Simulation summary

HSE06 predicts that Zr4Si2CN (space group P-3m1) has a mean atomic volume of 15.6 Å3/atom. PET-OMat-S (machine-learned potential) predicts that Co6TiGe6 (space group P6/mmm) (-0.75% uniaxial strain along [0001]) has an elastic strain energy of 0.821 meV atom⁻¹ and a uniaxial stress σ (positive in tension) of -2.697 GPa. DD-RSH-CAM gives C7H6N4S (space group P-1) (at 0.5 GPa) a calculated minimum direct band gap of 4.295 eV. RPA@r2SCAN gives TiNb3C2N2 (space group P3m1) a formation enthalpy of -0.96 eV atom⁻¹. r2SCAN+D3(BJ) predicts that Ti3SeTe5 (space group P3m1) has a mean density of states in a window of roughly ±0.2 eV centred on EF of 0.410 states/eV per atom. PET-OMat-S (machine-learned potential) predicts that SnSc8Si3N2 (space group Amm2) has a bulk modulus of 93 GPa. PBEsol gives TlK2PO4 (space group Imm2) (+1.5% biaxial strain in the (001) plane, other dimensions held) an elastic strain energy of 1.492 meV atom⁻¹ and an avg. in-plane stress (+ = tension) of 1.175 GPa. HISS predicts that ordered Ge6.5Si0.5C (space group Cm) (-3% uniaxial strain along [001]) (remark: doubtful: the k-points may have missed a band edge, or a crossing of bands) has a calculated minimum direct band gap of 0.225 eV. r2SCAN predicts that GaB3P2Sb2 (space group Amm2) has a formation enthalpy of 0.14 eV atom⁻¹. r2SCAN gives K3SeF (space group Pm-3m) (on the lattice of K3TeF) an average nearest-neighbor distance of 2.846 Å and an average Se-site bond length (12 nearest neighbors) of 3.717 Å. PBEsol gives Ta4Nb3W (space group P4/mmm) (-1.6% uniaxial strain along [100]) a mean atomic volume of 17.2 Å3/atom. HSE06 predicts that AgNpCsS3 (space group Cmcm) (+1.2% biaxial strain in the (001) plane) has a net magnetization of 0.50 μ_B/atom.